DFT results

HSE06-D3(BJ)//r²SCAN+rVV10 predicts that the reaction O-H* + HfCp2Me2 → O-Hf(C5H5)2Me* + CH4 (HfCp2Me2 = bis(cyclopentadienyl)dimethylhafnium) on hydroxylated monoclinic ZrO2(-111), with 4.5 bridging OH per nm² (1.33 nm² cell) (remark: r2SCAN+rVV10 missed its lab check on barriers; includes a rearrangement of the surface) has a ΔE‡ (from the adsorbed state) of 0.49 eV.